When interstitial H near the interface of GeO2 on Ge(001) (0.8 Å into the amorphous GeO2 from interface 1, bonded to 1 O at charge +1, bonded to 1 O at charge -1) is calculated with HSE06 (remark: one site in one model; one charge is only metastable; the H stays a proton, with its electrons on the stack's own atoms; this method missed its lab check), the thermodynamic charge-state transition energy (+1/0) from the top of the germanium valence band is 0.86 eV, the EC − Et (+1/0, Ge) is -0.19 eV, the (+1/0) charge transition level above the a-GeO2 VBM is 4.39 eV and the EC − Et (+1/0, a-GeO2) is 0.80 eV.